wurtzite beryllia (pressurized to 6 GPa) was studied in PBEsol, where its unit cell dimension a equals 2.672 angstrom, its length of lattice vector c equals 4.340 angstrom, its density equals 3.095 g cm⁻³, its average nearest-neighbor distance equals 1.632 angstrom, its shortest center-to-vertex distance in the O coordination polyhedron equals 1.632 angstrom and its maximum first-shell bond length around oxygen equals 1.639 angstrom. As measured, BeO (wurtzite, P63mc) at ambient pressure has a = 2.696, c = 4.379 Å. As measured, BeO (α, P63mc) at ambient pressure has a density of 3.01 g/cm³.
LaYO3 [P3m1] (at 6 GPa) was studied in PBEsol, where its unit cell dimension a equals 3.748 angstrom, its length of lattice vector c equals 5.757 angstrom, its density equals 6.538 g cm⁻³, its average nearest-neighbor distance equals 2.284 angstrom, its shortest center-to-vertex distance in the Y coordination polyhedron equals 2.180 angstrom and its maximum first-shell bond length around yttrium equals 2.210 angstrom.